First-principles data

Task: estimate the r²SCAN result for a carbon interstitial in cubic Cu (Fm-3m) (most stable position, C coordination: 6 Cu).
Answer: closest C-Cu contact 1.91 Å and C offset from the nearest ideal Cu position 1.79 Å